First-principles data

Calculations on a neutral Pt-on-Co antisite (site 3 of 3) in Fe6Co3PtNi2 (space group Imm2) (36-atom cell, from the pure elements) with PBEsol yield a defect formation energy of -0.44 eV.

With PBEsol, we obtain for the point defect Mg_{i}^{×} in Mg2Ni3In3 (space group P6_3/mcm) (32-atom supercell, elemental reference states) a defect formation energy of 0.03 eV.

Calculations on the point defect H_{i}^{×} in ZrNbTe4 (space group P-3m1) (24-atom supercell, elemental reference states) with rVV10 yield a defect formation energy of 0.13 eV.

With rVV10, we obtain for the point defect S_{i}^{×} in cobalt(II) fluorosulfate (space group P-3) (33-atom supercell, elemental reference states) a defect formation energy of 1.71 eV.

Calculations on a neutral S vacancy (next to 1 Ta and 2 Zr) in ZrTa2MoS8 (space group Pmm2) (24-atom cell, from the pure elements) with PET-OMat-S (machine-learned potential) (remark: doubtful: it includes the strain energy of another functional's geometry) yield a defect formation energy of 2.22 eV.

With PET-OMat-S+D3(BJ) (machine-learned potential), we obtain for the point defect In_{Sr}^{×} in SrIn2N2 (space group P6_3/mmc) (40-atom supercell, elemental reference states) a defect formation energy of 3.11 eV.

With HSE06, we obtain for the point defect Va_{C}^{×} (site 1 of 2) in TaNbC2 (space group R3m) (28-atom supercell, elemental reference states) (remark: doubtful: it includes the strain energy of another functional's geometry) a defect formation energy of 1.93 eV.

With PET-OMat-S (machine-learned potential), we obtain for a neutral Hf-on-Al antisite in HfAuAl (space group F-43m) (48-atom cell, from the pure elements) a defect formation energy of 2.78 eV.

With optB88-vdW, we obtain for the point defect Va_{Br}^{×} (next to 2 Mg) in CsRb2MgBr5 (space group Immm) (36-atom supercell, elemental reference states) (remark: doubtful: it includes the strain energy of another functional's geometry) a defect formation energy of 4.51 eV.

With PBEsol, we obtain for a neutral Se vacancy (next to 1 Cd and 3 Hg) in Cd5HgS3Se3 (space group P3m1) (48-atom cell, from the pure elements) a defect formation energy of 1.85 eV.

With MS2, we obtain for the point defect Cu_{i}^{×} in MgZrSi2O7 (space group C2) (33-atom supercell, elemental reference states) (remark: doubtful: it includes the strain energy of another functional's geometry) a defect formation energy of 4.54 eV.

Calculations on a neutral Hf-on-Pd antisite in MgHf3Pd4 (space group P4/mmm) (32-atom cell, from the pure elements) with BEEF-vdW (remark: doubtful: it includes the strain energy of another functional's geometry) yield a defect formation energy of 2.24 eV.

Calculations on a neutral S vacancy (site 1 of 2) in La6As2SeS3 (space group C2/m) (36-atom cell, from the pure elements) with HSE06 (remark: doubtful: it includes the strain energy of another functional's geometry) yield a defect formation energy of 5.01 eV.

Calculations on the point defect Va_{Rb}^{×} (4-fold site) in Rb3PtO4 (space group I4/mmm) (32-atom supercell, elemental reference states) with r2SCAN yield a defect formation energy of 3.10 eV.

Calculations on the point defect Va_{Na}^{×} in NaCd2GaO4 (space group I-42m) (40-atom supercell, elemental reference states) with r2SCAN+D3(BJ) yield a defect formation energy of 4.64 eV.

With PET-OMat-S (machine-learned potential), we obtain for a neutral Si-on-Ba antisite in trigonal BaSi2 (space group P-3m1) (27-atom cell, Si-rich) a defect formation energy of 1.90 eV.

Calculations on the point defect Li_{i}^{×} in In4Se3S (space group Pmm2) (32-atom supercell, elemental reference states) with r2SCAN+D4 (remark: doubtful) yield a defect formation energy of -0.62 eV.

With r2SCAN, we obtain for the point defect Zr_{Pd}^{×} in Zr2NbPd (space group P4/mmm) (32-atom supercell, elemental reference states) a defect formation energy of 2.12 eV.

With PET-MAD-S 1.6 (machine-learned potential), we obtain for the point defect Ar_{i}^{×} in Cs3K2AuAs2 (space group R-3m) (32-atom supercell, elemental reference states) a defect formation energy of 1.63 eV.

With SevenNet-0 (machine-learned potential), we obtain for the point defect Ti_{Sr}^{×} in Sr2TiRuO6 (space group Fm-3m) (40-atom supercell, elemental reference states) a defect formation energy of 0.49 eV.

Calculations on the point defect Va_{Ge}^{×} in CaAuAl4Ge2 (space group R-3m) (32-atom supercell, elemental reference states) with SevenNet-0 (machine-learned potential) yield a defect formation energy of 1.30 eV.

Calculations on the point defect Va_{Au}^{×} (site 4 of 5) in Au12Cu3Zn (space group P4/mmm) (32-atom supercell, elemental reference states) with PET-OMAD-S (machine-learned potential) yield a defect formation energy of 0.80 eV.

Calculations on the point defect Va_{Ge}^{×} (next to 1 C) in Ge7C (space group P-43m) (C-rich case, periodic cell with 32 atoms) with r2SCAN yield a defect formation energy of 2.25 eV.

With HSE06, we obtain for the point defect Ca_{Ta}^{×} in CaTaNO2 (space group I4/mcm) (40-atom supercell, elemental reference states) (remark: doubtful: it includes the strain energy of another functional's geometry) a defect formation energy of 8.53 eV.

With mBEEF, we obtain for the point defect Va_{Rh}^{×} in Y2HfRh2 (space group P4/mbm) (30-atom supercell, elemental reference states) (remark: doubtful: it includes the strain energy of another functional's geometry) a defect formation energy of 2.36 eV.

Calculations on the point defect Va_{Ca}^{×} (14-fold site) in Ca3Au4Sn (space group R-3m) (32-atom supercell, elemental reference states) with MACE-MPA-0 (machine-learned potential) yield a defect formation energy of 2.13 eV.

Calculations on a neutral Pt vacancy (site 2 of 2) in Pt4Cu3 (space group R3) (28-atom cell, Cu-rich) with BEEF-vdW (remark: doubtful: it includes the strain energy of another functional's geometry) yield a defect formation energy of 0.65 eV.

With HSE06, we obtain for a neutral Ca-on-Ga antisite (4-fold site) in Ca2Ir4Ga3Sn (space group P-4m2) (30-atom cell, from the pure elements) (remark: doubtful: it includes the strain energy of another functional's geometry) a defect formation energy of 0.80 eV.

Calculations on the point defect Na_{Si}^{×} in NaLiSiH6 (space group P312) (72-atom supercell, elemental reference states) with r2SCAN yield a defect formation energy of 6.98 eV.

With SevenNet-l3i5+D3(BJ) (machine-learned potential), we obtain for the point defect Y_{i}^{×} in Mg3Y2Si3N8 (space group Pm) (32-atom supercell, elemental reference states) a defect formation energy of 2.35 eV.

With r2SCAN, we obtain for the point defect Ru_{Al}^{×} (11-fold site) in TiRuAl5 (space group P4/mmm) (28-atom supercell, elemental reference states) a defect formation energy of 0.71 eV.

Calculations on the point defect Va_{Mg}^{×} (next to 4 Mg and 12 Zn) in Mg3ScZn8 (space group P3m1) (36-atom supercell, elemental reference states) with PET-OMat-S (machine-learned potential) yield a defect formation energy of 0.95 eV.